r2SCAN+rVV10 gives Ga substituting for Ge (site 7 of 9) in triclinic Sn4Ge9Si3 (space group P1, No. 1) (1 of 18 replaced) a substitution energy of 0.01 eV.